{"compound": "O3RaTi", "space_group": "#38", "method": "an independent-particle absorption spectrum (r2SCAN, shifted to HSE06's gap)", "calculated height of the onset of absorption above the band gap [eV]": 0.49, "birefringence at 589 nm": 0.110, "refractive index at 589 nm": 2.22}
{"compound": "O9Ti2V4", "space_group": "#165", "system": "gap: own, wavelength: 1200, thickness: 50", "method": "r2SCAN+U", "calculated height of the onset of absorption above the band gap [eV]": 0.00, "calculated Kane energy of the transition across the least direct gap [eV]": 0.37, "refractive index at 1200 nm": 4.09, "birefringence at 1200 nm": 2.375}